First-principles data

Crystal	Functional	Remark	Density [g/cm³]	Young's modulus [GPa]	Mean coordination	Mean bond length [Å]	Formation energy [eV/atom]
Ge<sub>0.23</sub>Si<sub>0.1</sub>S<sub>0.67</sub> glass	r²SCAN+rVV10	a learned potential made the glass	2.377	13.406	2.660	2.204	-0.388